[rSCAN] IrRh2Ga3 (P4/mmm): V/N = 14 A^3/atom
[DFT (LDA)] Ga3CuAs2Te2 (No. 115): V/N = 24 A^3/atom